Simulation summary

hybrid DFT (HSE06) gives the (100) face of Nb<sub>5</sub>Sn (Cmmm) (thickness t = 6.9 Å) a theoretical VBM–CBM gap of 0.0 eV.